Simulation summary

Q: What does PET-OMat-S (machine-learned potential) give for orthorhombic Re3Ru in Imm2 (-3.6% uniaxial strain parallel to [001])?
A: The energy relative to the unstrained cell is 26.79 meV/atom and the uniaxial stress, positive in tension is -16.32 GPa.